First-principles data

According to r²SCAN, a silicon–vacancy defect pair (SiAs–VAs) in GaAs (total spin moment of 1 μB in the +1 charge state and 0 μB in the 0 charge state) (remark: one charge is never the lowest (negative U); one charge would lose its carrier to a band; such energies were too low in their lab check) has a vertical emission energy if radiative (electron capture at charge +1) of 0.46 eV and a vertical photoionization energy (hole release from charge +1) of 0.50 eV.

At the rev-vdW-DF2 level, CH3OH on acac-precovered Ir(211) (1.6 acac/nm²) (1.82 nm² cell, acac: acetylacetonate) (remark: the layer has a lower arrangement that the search missed; the search may have missed a lower arrangement of the layer) shows a net Bader charge on the adsorbate of 0.10 e, a work function change on adsorption of 0.01 eV and a highest harmonic wavenumber of the adsorbate of 3034 cm-1.

At the r²SCAN+rVV10//rev-vdW-DF2 level, hydrogen loss from adsorbed Si3H8 (Si3H8* → SiH3SiH2SiH2* + H*) on the Si-terminated C54-TiSi2(111) slab carrying 4.4 preadsorbed CH3CH(CH3)O/nm² (1.36 nm² surface supercell) (remark: not checked against measurements; the surface itself rearranges; the layer rearranges into a lower form than its reference; an adsorbed state may be short-lived; it may split as it lands; the layer rearranges into a higher form than its reference, and a lower one may exist; the layer has a lower arrangement that the search missed; the search may have missed a lower arrangement of the layer) shows a reaction energy (each species adsorbed separately) of 0.32 eV.

At the PBEsol on HSE06 geometries level, Al on Si's site next to Ge on Si's site in 4H-SiC (P63mc) (4H polytype, charge 0, spin 1/2, on the hexagonal site of Si and the hexagonal site of Si, about C1 symmetry, nucleus: Si with 4 C at 1.87 to 1.90 Å, 1.87 Å from the atom with the most spin) (remark: probably depends on the cell's size) shows a net spin on the atom (in its Voronoi cell) of 0.008 electrons.

At the binary-encounter-Bethe (BEB) theory on G0W0 levels//ωB97X-D3(BJ) level, gaseous PH2(NHtBu) (name: (tert-butylamino)phosphine) (remark: not checked against measurements) shows a total electron-impact ionization cross section at 70 eV of 18.7 Å², a total electron-impact ionization cross section at 100 eV of 18.0 Å², a total electron-impact ionization cross section at 200 eV of 14.0 Å², a total electron-impact ionization cross section at 500 eV of 8.07 Å² and a total electron-impact ionization cross section at 1000 eV of 4.86 Å².

According to LDA on r²SCAN+rVV10 geometries, a t-ZrO2 (101) slab in vacuum (P42/nmc, 6 cation layers) (indexed in a 3.6 × 3.6 × 5.2 Å basis, double-sided H2O adsorption, 2 per side per 45 Å² cell) (remark: the same calculation in r2SCAN+rVV10 missed its lab check) has a surface energy (mean of both faces, relative to the crystal and free H2O at 0 K) of 0.32 J/m² and an energy change from the bare film (per H2O taken up, negative if favorable) of -1.548 eV.

According to TASK, V_O+N near the a-Al2O3/ZnO(11-20) interface (0.5 Å deep in a-Al2O3, measured from interface 1) (remark: one site in one model; shallow levels aren't counted; includes a wider rearrangement of the stack; a charge that is stable in HSE06 wasn't tried in r2SCAN) has a stable charge with the Fermi level at the VBM of ZnO of 3 e and a stable charge with the Fermi level at the CBM of ZnO of -1 e.

At the HSE level, substitutional tantalum on the aluminum site (TaAl) in alpha-Al2O3 (charge +1, spin 1/2, about C1 symmetry, nucleus: Al with 6 O at 1.84 to 1.98 Å, 3.29 Å from the atom with the most spin) (remark: the isotropic part lacks core polarization) shows a principal ²⁷Al hyperfine value (smallest in size) of 20.7 MHz, a principal ²⁷Al hyperfine value (middle in size) of 21.3 MHz and a principal ²⁷Al hyperfine value (largest in size) of 25.0 MHz.

At the rev-vdW-DF2 level, the reaction Ru(cymene)(tmm)* → Ru(CH2C(CH)CH2)(cymene)* + H* on Ru(0001) precovered with 7.5 NH per nm² (1.59 nm² cell, cymene: p-cymene, tmm: trimethylenemethane) (remark: the layer has a lower arrangement that the search missed) shows a C-H distance in the transition state (breaking bond) of 1.61 Å, a magnitude of the transition state's imaginary frequency (rigid slab) of 962 cm-1, a net Bader charge on the adsorbate in the transition state of -0.26 e and a zero-point correction to the forward barrier of -0.19 eV.

According to r²SCAN+rVV10, the reaction O-GaMe2* + OH → O-GaMe(CH2)* + H2O (hydrogen abstraction by a radical; following O-H* + GaMe3 → O-GaMe2* + CH4; the grafted Ga is bonded to one O and one OH of the surface) on SiO2(101) (α-cristobalite, 4.9 single silanols/nm²) (1.63 nm² surface cell) has a zero-point correction to the reaction energy (from the separated reactants to the separated products) of -0.01 eV.

According to r²SCAN ΔSCF on HSE06 geometries, an O atom (bonded to 3 Zn at 1.92 to 2.09 Å and 1 In at 2.10 Å; 2.9 Å from the defect's centre; 0.2 Å into the amorphous InGaZnO4 from the interface) at an O vacancy with added F (charge +1; 0.9 Å into the amorphous InGaZnO4 from the interface) in a stack of amorphous HfO2 on amorphous InGaZnO4 (remark: atoms' shifts narrowly missed their lab check; one small model of the interface; includes a wider rearrangement of the stack) has a core-level O 1s binding-energy shift (relative to the same atom without the defect) of 0.73 eV.

At the RPBE on rescaled rev-vdW-DF2 geometries level, near-surface diffusion of atomic N into the Mo(100) slab (N overlayer of areal density 10.1 nm⁻² (8 atoms per cell), most weakly held atom penetrating from its optimal site no more than 2.15 Å beneath the surface to its optimal site 2.15 to 4.3 Å beneath it, remainder left adsorbed) (remark: not checked against measurements) shows an overall barrier (without zero-point energy) of 1.70 eV.

According to rev-vdW-DF2, Cl/2H-WS2 (adatom on a free-standing monolayer, εxx = εyy = +2%) has a most stable charge with Fermi level in mid gap of 0.00 e.

According to r²SCAN, a Ga atom (bonded to 4 O at 1.79 to 1.89 Å) (the lower in coupling of 2 such) in amorphous Ga2O3 (defect-free, quenched sample 6) (remark: such values missed their lab check; a learned potential made the glass) has a quadrupole coupling C_Q of ⁷¹Ga of -18.7 MHz and a field-gradient asymmetry η of 0.89.

According to HSE06 on r²SCAN geometries, an O atom (bonded to 3 Ga at 1.82 to 1.98 Å) (the lower in coupling of 2 such) in amorphous GaZnO_x (Ga/Zn = 5/1) (pristine, quenched model 6) (remark: such values missed their lab check; a learned potential made the glass) has a quadrupole coupling C_Q of ¹⁷O of 5.39 MHz.

According to r²SCAN, an O atom (bonded to 2 In and 2 Ga at 1.85 to 2.29 Å) in amorphous InGaO_x (In/Ga = 2/1) (pristine, quenched model 4) (remark: such values missed their lab check; a learned potential made the glass) has a quadrupole coupling C_Q of ¹⁷O of -2.44 MHz and a field-gradient asymmetry η of 0.70.